[DFT-r2SCAN] PtSr2Ba3, (100)-cut slab, thickness ≈ 9 Å, indices referred to the ordered cell, Ca substituted for the outermost Ba: DOS near EF (about ±0.2 eV) = 0.882 states/eV per atom
[DFT-r2SCAN] Ag3AuPt2 in P-3m1, trigonal, (0001) slab, 7.1 Å thin film: DOS near EF (about ±0.2 eV) = 0.404 states/eV per atom
[DFT-PBEsol] CrNb3 in Fm-3m, cubic: DOS near EF (about ±0.2 eV) = 1.230 states/eV per atom, average vF = 4.923 10⁵ m/s
[DFT (LDA)] Nb2Ru in P-3m1: DOS near EF (about ±0.2 eV) = 0.509 states/eV per atom
[HSE03] Cu5Sn in Cmmm, (100) surface, 3.8 Å film: DOS near EF (about ±0.2 eV) = 0.227 states/eV per atom
[r2SCAN+rVV10] Nb4AlB in P4/mcc, (101) surface, 7.7 Å film: DOS near EF (about ±0.2 eV) = 0.706 states/eV per atom
[BLYP] Ir3V in P6_3/mmc, hexagonal, (0001) slab, 8.6 Å thin film: DOS near EF (about ±0.2 eV) = 0.844 states/eV per atom
[vdW-DF3-opt1] W4B3, (010)-cut slab, thickness ~8 Å, Mo replacing the outermost W atoms: DOS near EF (about ±0.2 eV) = 0.611 states/eV per atom